First-principles data

the gas-phase ligand exchange ScBr3 + SiF4 → ScBr2F + SiBrF3 by PW6B95-D3(BJ)//ωB97X-D3(BJ) (remark: not checked against measurements; the saddle lies below the separated products; part of the path wasn't followed, so the barrier may be higher) → transition-state enthalpy at 298 K (relative to the separated reactants, singlet path) 6.4 kJ/mol
gas-phase silylation Ir(EtCp)(CO)2 + SiH4 → Ir(SiH3)(CO)2 + EtCpH, EtCpH: 1-ethylcyclopentadiene by r2SCAN-D4//ωB97X-D3(BJ) (remark: not checked against measurements) → transition-state enthalpy at 298 K (relative to the separated reactants, singlet path, step 1 of 2) 106.5 kJ/mol
ligand-exchange pathway from ZrF4 + BCl3 to ZrClF3 + BCl2F in the gas phase by PW6B95-D3(BJ)//ωB97X-D3(BJ) (remark: not checked against measurements) → transition-state enthalpy at 298 K (relative to the separated reactants, singlet path, step 2 of 2) -37.8 kJ/mol
reaction of W(NH2)2Cl4 with NH3 to form W(NH2)3Cl3 and HCl in the gas phase by ωB97M-V//ωB97X-D3(BJ) (remark: this method missed its lab check on activation energies) → transition-state enthalpy at 298 K (relative to the separated reactants, singlet path, step 1 of 2) 18.6 kJ/mol
ligand-exchange pathway from MoO2Br2 + TiCl4 to MoO2BrCl + TiBrCl3 in the gas phase by PW6B95-D3(BJ)//ωB97X-D3(BJ) (remark: not checked against measurements; a lower saddle may exist) → transition-state enthalpy at 298 K (relative to the separated reactants, singlet path, step 2 of 2) 17.8 kJ/mol
gas-phase oxidative addition IrCp + CH4 → IrH(CH3)Cp by CCSD(T)//ωB97X-D3(BJ) (remark: the same calculation in ωB97M-V missed its lab check on activation energies; DFT didn't confirm the whole path; strong spin-orbit coupling is left out; its basis overbinds saddles with such heavy atoms, so the barrier is probably too low) → transition-state enthalpy at 298 K (relative to the separated reactants, singlet path, step 2 of 2) -66.3 kJ/mol
the gas-phase oxidative addition MoI4 + N2H4 → Mo(NH2)2I4 by ωB97M-V//ωB97X-D3(BJ) (remark: this method missed its lab check on activation energies; DFT didn't confirm the whole path; spin-contaminated) → transition-state enthalpy at 298 K (relative to the separated reactants, singlet path, step 1 of 2) -12.2 kJ/mol
ligand-exchange pathway from HfI4 + In(CH3)3 to Hf(CH3)I3 + In(CH3)2I in the gas phase by r2SCAN-D4//ωB97X-D3(BJ) (remark: not checked against measurements) → transition-state enthalpy at 298 K (relative to the separated reactants, singlet path, step 1 of 2) -13.8 kJ/mol